Within r2SCAN meta-GGA, the Fe-Al compound FeAl [P4/mmm] is found to have a G-modulus of 58 GPa and an E of 148 GPa. Experimentally, FeAl (ordered bcc, Pm-3m) has a Young's modulus of 263 GPa.

Within r2SCAN+rVV10, the titanium germanide Ti₂Ge [P6₃/mmc] (remark: only rough, in a semimetal) is found to have a ratio of the two largest principal plasma energies (smaller/larger) of 0.71.

Within r2SCAN+rVV10, the lutetium copper tungsten oxide LuCuW₂O₈ [P2/c] is found to have a compression modulus of 125 GPa.

Within G0W0 with spin-orbit coupling, pyrite-type MgTe₂ is found to have a calculated energy band gap of 2.10 eV.

Within Boltzmann equation in r2SCAN+rVV10, the magnesium aluminum selenide Mg₃Al₂Se₆ [R3] is found to have a ratio of coherence conductivity κ_c to total lattice thermal conductivity κ_L at 300 K (BTE with the r2SCAN functional) of 2.26 %, a lattice thermal conductivity anisotropy ratio κ_max/κ_min at 300 K (BTE, r2SCAN) of 1.08, a smallest principal value of the lattice thermal conductivity tensor at 300 K from r²SCAN with van der Waals interactions of 4.32 W m⁻¹ K⁻¹, an average frequency-normalised phonon linewidth at 300 K (Boltzmann transport, r2SCAN) of 1.17 % and a Tr(κ_L)/3 at 300 K from DFT (r2SCAN) and the Boltzmann transport equation of 4.43 W m⁻¹ K⁻¹.

the Cs-K-Au compound Cs₅K₄Au [I4/m] (gap: HSE06) was studied in r2SCAN, with independent particles, where its thin-film refractive index (n) at λ = 193 nm equals 0.93 and its extinction coefficient κ of the film at a wavelength of 193 nm equals 0.13.

A (112̄0)-oriented surface of calcium platinum oxide Ca₄PtO₆ [R3̄c] was studied in r2SCAN meta-GGA, where its ionisation energy equals 3.96 eV.

the calcium titanium oxide Ca₆TiO₈ [Fm3̄m] was studied in r2SCAN+rVV10, where its net spin moment equals 0.00 μB/atom.

Within r2SCAN meta-GGA, the hafnium zirconium nitride HfZr₅N₆ [C2/m] is found to have an average volume per atom of 12.0 Å3/atom.

Within HSE06 hybrid DFT, Cu2ZnGeSe2S2 [C2] is found to have an average volume per atom of 20.4 Å3/atom.

Within the Boltzmann equation for a metal (on r2SCAN's electron-phonon coupling, with PBEsol's spin-orbit correction), the palladium beryllium antimonide Pd₆BeSb₂ [P6̄2m] is found to have a r2SCAN electron mean free path at 300 K, including any spin-orbit correction of 10.4 nm, a r2SCAN electron-phonon resistivity at 300 K, SOC-corrected where applicable of 19.53 micro-ohm cm, a line resistivity at 8 nm linewidth and 300 K (square cross-section, r2SCAN with any spin-orbit coupling correction) of 43.6 micro-ohm cm, a Drude relaxation time at 300 K of 14.6 fs, a resistivity anisotropy ρ_max/ρ_min (r2SCAN, with any spin-orbit correction) of 1.04 and a ρ_ph(300 K) along the best-conducting direction (r2SCAN, SOC-corrected where applicable) of 19.27 micro-ohm cm.

The (01-12) surface of In2Zr5N3 [R-3m] was studied in r2SCAN meta-GGA, where its surface formation energy equals 1.49 J/m^2.